{"formula": "AlB2-type TiB2", "xc": "LDA (VWN)", "density of states within about 0.4 eV of the Fermi energy [states/eV per atom]": 0.144}
{"formula": "trigonal Ga3 Mg3 Pd1 Pt2", "sg": "P31m", "xc": "HSE12s", "density of states within about 0.4 eV of the Fermi energy [states/eV per atom]": 0.276}
{"formula": "Sc3In5", "sg": "Cmmm", "case": "neutral Sc-on-In antisite (site 3 of 3), 32-atom cell", "xc": "DFT-r2SCAN", "density of states within about 0.4 eV of the Fermi energy [states/eV per atom]": 0.631}
{"formula": "tetragonal Cu1 Ta1 Zn2", "sg": "P4mm", "xc": "HSE12", "density of states within about 0.4 eV of the Fermi energy [states/eV per atom]": 0.294}
{"formula": "PtTe2", "sg": "P-3m1", "case": "Sn substituting for Te, 8.33% Sn", "xc": "DFT (LDA)", "density of states within about 0.4 eV of the Fermi energy [states/eV per atom]": 0.382}
{"formula": "TiPt6Ga", "sg": "P4/mmm", "case": "neutral Ga-on-Pt antisite (next to 2 Ga, 8 Pt and 2 Ti), 32-atom cell", "xc": "vdW-DF3-opt1", "density of states within about 0.4 eV of the Fermi energy [states/eV per atom]": 0.367}
{"formula": "rhombohedral Fe1 Ga1", "sg": "R-3m", "xc": "DFT-r2SCAN", "density of states within about 0.4 eV of the Fermi energy [states/eV per atom]": 0.442, "spin polarisation in the vicinity of the Fermi level [%]": -58.93, "largest atomic spin magnetic moment [Bohr magnetons]": 2.709}
{"formula": "tetragonal Fe2B", "case": "aluminum substitutional on boron, 1 in 8", "xc": "DFT-r2SCAN", "density of states within about 0.4 eV of the Fermi energy [states/eV per atom]": 0.473, "spin polarisation in the vicinity of the Fermi level [%]": -48.45, "largest atomic spin magnetic moment [Bohr magnetons]": 2.603}
{"formula": "cubic Rh1 Sb1 Zn1", "sg": "F-43m", "case": "neutral missing antimony atom, 24-atom cell", "xc": "DFT-PBEsol", "density of states within about 0.4 eV of the Fermi energy [states/eV per atom]": 0.529}
{"formula": "trigonal Hf1 Pt1 Se2 Te2", "sg": "P-3m1", "case": "neutral antisite selenium on the tellurium sublattice, 24-atom cell", "xc": "HSE12", "density of states within about 0.4 eV of the Fermi energy [states/eV per atom]": 0.077}
{"formula": "orthorhombic Mn1 O2", "sg": "Pnnm", "case": "neutral missing oxygen atom, 24-atom cell", "xc": "DFT-r2SCAN", "density of states within about 0.4 eV of the Fermi energy [states/eV per atom]": 0.125, "total magnetization of the cell [Bohr magnetons]": 0.014, "largest atomic spin magnetic moment [Bohr magnetons]": 3.352}
{"formula": "Sc4AgZn2In", "sg": "R-3m", "case": "Ga substituting for Zn, 1 in 8", "xc": "DFT (LDA)", "density of states within about 0.4 eV of the Fermi energy [states/eV per atom]": 0.893}
{"formula": "trigonal Cu8 Mg3 Zr1", "sg": "P3m1", "case": "cobalt substitutional on copper (site 1 of 4), 1 in 24", "xc": "DFT-r2SCAN", "density of states within about 0.4 eV of the Fermi energy [states/eV per atom]": 0.434, "spin polarisation in the vicinity of the Fermi level [%]": -4.18, "total magnetization of the cell [Bohr magnetons]": 1.833, "largest atomic spin magnetic moment [Bohr magnetons]": 1.819}
{"formula": "Ag4Al3", "sg": "I4mm", "case": "Si substituting for Al (site 1 of 3), 1 in 15", "xc": "mBEEF", "remark": "doubtful", "density of states within about 0.4 eV of the Fermi energy [states/eV per atom]": 0.317}
{"formula": "Pt2CuAl3", "sg": "P-4m2", "case": "Ge substituting for Al (next to 4 Pt), 1 in 12", "xc": "DFT-PBEsol", "density of states within about 0.4 eV of the Fermi energy [states/eV per atom]": 0.391}
{"formula": "monoclinic Ag5 Ba6 Ga1", "sg": "C2/m", "case": "zinc substitutional on silver (site 3 of 3), 1 in 10", "xc": "DFT-PBEsol", "density of states within about 0.4 eV of the Fermi energy [states/eV per atom]": 0.779}
{"formula": "monoclinic Ge4 Ir3 Pt1", "sg": "Pm", "case": "copper substitutional on iridium (site 1 of 3), 1 in 12", "xc": "r²SCAN+SOC", "density of states within about 0.4 eV of the Fermi energy [states/eV per atom]": 0.254}
{"formula": "FeCo4Ni3B4", "sg": "Amm2", "case": "Ru substituting for Co (next to 4 B, 2 Co and 9 Ni), 1 in 12", "xc": "DFT-PBEsol", "remark": "doubtful", "density of states within about 0.4 eV of the Fermi energy [states/eV per atom]": 0.905, "spin polarisation in the vicinity of the Fermi level [%]": -23.21, "total magnetization of the cell [Bohr magnetons]": 11.39, "largest atomic spin magnetic moment [Bohr magnetons]": 1.983}
{"formula": "Mg7CdRh4", "sg": "C2", "case": "middle pair", "xc": "DFT-PBEsol", "density of states within about 0.4 eV of the Fermi energy [states/eV per atom]": 0.446, "pairwise interaction energy ΔE_int (positive = repulsive) [eV]": 0.013}
{"formula": "tetragonal Ag1 Si1 Sr1", "sg": "I-4m2", "case": "neutral antisite silicon on the silver sublattice, 30-atom cell", "xc": "DFT-HSE06", "density of states within about 0.4 eV of the Fermi energy [states/eV per atom]": 0.412}
{"formula": "orthorhombic Al6 Cu1 Ni3 Pt2", "sg": "Amm2", "xc": "DFT-PBEsol", "density of states within about 0.4 eV of the Fermi energy [states/eV per atom]": 0.328}
{"formula": "rhombohedral ordered Sr1.5Ca0.5IrRh3", "sg": "R3m", "xc": "DFT-PBEsol", "density of states within about 0.4 eV of the Fermi energy [states/eV per atom]": 1.091, "enthalpy of mixing ΔH_mix from the R-3m end members Ca2IrRh3 and Sr2IrRh3 [meV per atom]": 2.773}
{"formula": "orthorhombic Hf1 Nb2 Sb1", "sg": "Cmcm", "xc": "rev-vdW-DF2", "density of states within about 0.4 eV of the Fermi energy [states/eV per atom]": 0.739}
{"formula": "tetragonal Cu8 Ni1", "sg": "I4/mmm", "case": "manganese substitutional on copper (next to 10 Cu and 2 Ni), 1 in 24", "xc": "DFT-r2SCAN", "density of states within about 0.4 eV of the Fermi energy [states/eV per atom]": 0.346, "spin polarisation in the vicinity of the Fermi level [%]": -2.12, "total magnetization of the cell [Bohr magnetons]": 4.229, "largest atomic spin magnetic moment [Bohr magnetons]": 3.868}